Computed values

| Crystal | Symmetry | Case | Theory | Result |
|---|---|---|---|---|
| MgZnO2 | Cm | +4.5% uniaxial strain along [001], other dimensions held | SevenNet-0 (machine-learned potential) | energy relative to the unstrained cell 13.46 meV/atom; uniaxial stress, positive in tension 7.637 GPa |
| ZrTi3Si3Ge | Pm | +0.75% biaxial strain in the (010) plane | DFT (PBEsol) | density of states within about 0.2 eV of the Fermi level 0.312 states/eV per atom; energy relative to the unstrained cell 1.468 meV/atom; mean in-plane stress, positive in tension 1.968 GPa |